Computed values

[DFT-HSE06] monoclinic O2Zr, substitutional Al impurity at the Zr site complexed with a substitutional Al impurity at the Zr site (Al_Zr–Al_Zr), charge -1, spin 1/2, about C1 symmetry, nucleus: Zr with 7 O at 2.03 to 2.33 Å, 2.22 Å from the atom with the most spin (remark: this charge is never the stable one): quadrupole coupling eQVzz/h of ⁹¹Zr = 36.5 MHz, field-gradient asymmetry η = 0.37, net spin on the atom (in its Voronoi cell) = -0.006 electrons, net s spin on the atom (in its PAW sphere) = -0.001 electrons, net d spin on the atom (in its PAW sphere) = -0.006 electrons